bare W(100), one impact of a neutral 8 eV He atom, incident along the normal, on a line that passes 0.53 Å from W at the top and 1.73 Å from W 1.5 Å below the top, slab at 0 K, depths below the host's highest atom, negative above it by r2SCAN molecular dynamics (remark: one trajectory, not a mean) → ΔE<sub>pot</sub> at 0.7 fs 0.02 eV, ΔE<sub>pot</sub> at 4 fs 0.09 eV, ΔE<sub>pot</sub> at 7.3 fs 0.24 eV, ΔE<sub>pot</sub> at 10.7 fs 1.33 eV, ΔE<sub>pot</sub> at 13.8 fs 6.87 eV, ΔE<sub>pot</sub> at 16.5 fs 2.92 eV
Si(111), with one CH3 on each top Si atom, recoil ejection of Si from the surface, kick along the outward normal to the Si atom, which has 4 Si-Si bonds to the surface and lies 3.09 Å below the highest atom, 1.15 nm² cell at 0 K, one trajectory after a recoil of 16.5 eV by r2SCAN molecular dynamics → ΔE<sub>pot</sub> at 5.14 fs 1.39 eV, ΔE<sub>pot</sub> at 10.62 fs 3.55 eV, ΔE<sub>pot</sub> at 15.57 fs 5.35 eV, ΔE<sub>pot</sub> at 22.27 fs 7.77 eV, ΔE<sub>pot</sub> at 30.32 fs 8.77 eV, ΔE<sub>pot</sub> at 37.8 fs 9.49 eV
rearranged form of bare monoclinic HfO2(001), recoil ejection of O from the surface, kick 25° from the outward normal at a random open azimuth to the O atom, which has 2 O-Hf bonds to the surface and is outermost, 1.06 nm² cell at 0 K, one trajectory after a recoil of 10.83 eV by r2SCAN molecular dynamics → ΔE<sub>pot</sub> at 5.72 fs 2.40 eV, ΔE<sub>pot</sub> at 11.59 fs 5.57 eV, ΔE<sub>pot</sub> at 20.64 fs 7.68 eV, ΔE<sub>pot</sub> at 31.98 fs 8.69 eV, ΔE<sub>pot</sub> at 45.75 fs 9.27 eV, ΔE<sub>pot</sub> at 64.02 fs 9.62 eV
bare (111) face of Pt, one impact of a neutral 14.3 eV Xe atom, angle to normal: 45°, impact parameters: 1.31 Å and 1.61 Å (two top-layer Pt atoms), slab temperature: 0 K, depth origin: topmost host atom, positive downward by r2SCAN molecular dynamics (remark: one trajectory, not a mean) → ΔE<sub>pot</sub> at 1.3 fs -0.07 eV, ΔE<sub>pot</sub> at 16.5 fs -0.11 eV, ΔE<sub>pot</sub> at 30.6 fs -0.12 eV, ΔE<sub>pot</sub> at 44.7 fs 0.01 eV, ΔE<sub>pot</sub> at 59 fs 0.66 eV, ΔE<sub>pot</sub> at 73.9 fs 2.25 eV
clean Si<sub>0.5</sub>Ge<sub>0.5</sub>(100)-p(2×2) surface with buckled dimers, one impact of a neutral 50 eV Ar atom, incident at 75° from the normal, on a line that passes 1.98 Å from Ge at the top and 1.95 Å from Si 0.9 Å below the top, slab at 0 K, depths below the host's highest atom, negative above it by r2SCAN molecular dynamics (remark: one trajectory, not a mean) → ΔE<sub>pot</sub> at 0.8 fs -0.02 eV, ΔE<sub>pot</sub> at 5 fs 0.06 eV, ΔE<sub>pot</sub> at 9.2 fs 0.41 eV, ΔE<sub>pot</sub> at 13.4 fs 1.39 eV, ΔE<sub>pot</sub> at 17.7 fs 2.76 eV, ΔE<sub>pot</sub> at 22 fs 3.09 eV
α-quartz SiO2(0001) with 9.7 F per nm², recoil ejection of F from the surface, single trajectory, topmost F bonded to 1 surface Si atom and given 8.681 eV of kinetic energy along the outward normal, 1.44 nm² supercell, T = 0 K by r2SCAN molecular dynamics → ΔE<sub>pot</sub> at 5.97 fs 1.85 eV, ΔE<sub>pot</sub> at 13.07 fs 4.02 eV, ΔE<sub>pot</sub> at 22.09 fs 5.67 eV, ΔE<sub>pot</sub> at 33.62 fs 6.52 eV, ΔE<sub>pot</sub> at 47.55 fs 6.91 eV, ΔE<sub>pot</sub> at 63.38 fs 7.28 eV